Calculated properties

orthorhombic CaNi₅Al₇ (Imm2) was studied in r²SCAN, where its calculated band gap equals 0.00 eV.
monoclinic Rb₂MoSe₂S (C2/m) was studied in HSE06, where its calculated band gap equals 1.22 eV.
Within r²SCAN, tetragonal Mg₅Ag₄Sn (P4/mmm) is found to have a calculated band gap of 0.00 eV.
Within HSE06, Ca3MgTe4 (P4/mmm) is found to have a calculated band gap of 2.09 eV.
Within r²SCAN, cubic Ni₃Ge (Fm3̄m) is found to have a calculated band gap of 0.00 eV.
Within HSE06, monoclinic Sr₄Bi₆Se₁₃ (P2₁/m) is found to have a calculated band gap of 0.89 eV.
dittmarite-type NH₄NiPO₄·H₂O was studied in HSE06, where its calculated band gap equals 5.65 eV.
Within GW (G0W0 from r²SCAN), orthorhombic FeAlF₅ (Immm) is found to have a calculated band gap of 6.58 eV.